Computed values

| Crystal | Symmetry | Case | Functional | Remark | E_surf [J/m^2] |
|---|---|---|---|---|---|
| Ag₃Ca₂Mg | P-3m1 | (10-10) facet, 13.0 Å film | r2SCAN+rVV10 | - | 0.92 |
| B2 LiTl | - | (110) facet, 12.1 Å film | r2SCAN+SOC | doubtful | 0.47 |
| Co₄CuTi₅ | P4/mmm | (101) facet, 11.5 Å film | r2SCAN meta-GGA | doubtful | 2.57 |
| HfTaSi | P4/nmm | (100) surface, 11.3 Å film | PET-MAD-S 1.6 (machine-learned potential) | - | 2.51 |
| Rh₅Zn | P4/mmm | (101) facet, 7.8 Å film | HSE12s | doubtful: it includes the strain energy of another functional's geometry | 2.20 |
| AuNb₄ | C2/m | (001) facet, 5.4 Å film | GGA-PBEsol | - | 2.27 |
| Al₂BaO₈Ti₂ | P-3 | (10-11) facet, 8.2 Å film | GGA-PBEsol | - | 0.78 |
| Ca₂IrSr | Cmcm | (001) facet, 18.4 Å film | PET-MAD-S 1.6 (machine-learned potential) | - | 0.53 |
| Pd₄Ti₃ | I4/mmm | (101) facet, 9.6 Å film | MEAM (force field) | - | 2.57 |
| CsGeTaS5 | P-1 | (100) surface, 13.2 Å film | SG4 | doubtful: it includes the strain energy of another functional's geometry | 0.21 |
| GaAl3P2Sb2 | Cm | (010) surface, 4.1 Å film | r2SCAN+D3(BJ) | doubtful: it includes the strain energy of another functional's geometry | 0.69 |
| Li2MgIn | Fm-3m | (110) surface, 14.1 Å film | rVV10 | doubtful: it includes the strain energy of another functional's geometry | 0.73 |
| CuMo | P4/mmm | (110) facet, 7.2 Å film | PET-OMAD-S (machine-learned potential) | - | 2.30 |
| Co₂Ni₇Pt₂ | C2/m | (110) facet, 9.7 Å film | GGA-PBEsol | - | 2.81 |
| BLaS₃ | P2₁/m | (100) facet, 15.1 Å film | SevenNet-0 (machine-learned potential) | - | 0.21 |
| La4In3 | R-3 | (10-10) surface, 8.4 Å film | r2SCAN meta-GGA | - | 0.80 |
| MgNiSi | P4/nmm | (100) surface, 7.7 Å film | GGA-PBEsol | - | 1.36 |
| MgRu₂Sn₂ | P4/mbm | (100) facet, 7.4 Å film | HSE06 hybrid DFT | doubtful: it includes the strain energy of another functional's geometry | 1.93 |
| Nb₆RhW | I4/mmm | (100) facet, 4.6 Å film | HSE12 | doubtful: it includes the strain energy of another functional's geometry | 2.63 |
| FePd4 | I4/m | (110) surface, 4.3 Å film | MEAM (force field) | - | 2.02 |
| AlB2-type hafnium diboride | - | (10-11) facet, 19.2 Å film | HSE06 hybrid DFT | doubtful: it includes the strain energy of another functional's geometry | 3.17 |
| Cu₂F₆La | C2/m | (010) facet, 6.1 Å film | SevenNet-l3i5 (machine-learned potential) | - | 0.33 |
| PbSnO3 | C2/m | (100) surface, 18.8 Å film | r2SCAN meta-GGA | - | 0.40 |
| BiMg₃Y₄ | R-3m | (11-20) facet, 10.6 Å film | HSE12s | doubtful: it includes the strain energy of another functional's geometry | 0.86 |